DFT results

amorphous Y2Si2O7, reaction Si-O + H2O → Si-OH + H-O of one molecule with one Si-O bond, at one 1.66 Å bond picked as typical, with the attacked Si bonded to 4 O, and the leaving O to 1 Si and 2 Y at angles of 99° and 126° to the bond | r2SCAN+rVV10 (remark: a learned potential made the glass) | calculated gap of the cell at Γ (before the molecule comes) 4.62 eV | calculated gap of the cell at Γ (with the molecule beside it, before it reacts) 4.81 eV | calculated gap of the cell at Γ (in the product) 4.78 eV
CH2CO adsorbed on Ir(111) precovered with 15.5 Zn per nm², 1.03 nm² cell | rev-vdW-DF2 | shortest bond from adsorbate C to surface Zn 2.06 Å | shortest bond from adsorbate O to surface Zn 1.97 Å | longest C-H bond length within the adsorbate 1.10 Å | C-C bond length within the adsorbate 1.40 Å | C-O bond length within the adsorbate 1.30 Å